First-principles data

SCAN0 predicts that BaSrZrS$_{2}$Te$_{2}$ (space group Cmcm) (remark: doubtful: it includes the strain energy of another functional's geometry) has a mixing enthalpy with respect to I4/mmm Ba$_{2}$ZrS$_{2}$Te$_{2}$ and I4/mmm Sr$_{2}$ZrS$_{2}$Te$_{2}$ of 4.127 meV/atom.